Calculated properties

hafnium boride (HfB$_{2}$) in #191, magnesium substituting for hafnium
functional: PBEsol on r2SCAN geometries
remark: not checked against measurements; may not be converged with the cell's size
solution energy of Mg relative to bulk Mg and bulk Hf: 2.80 eV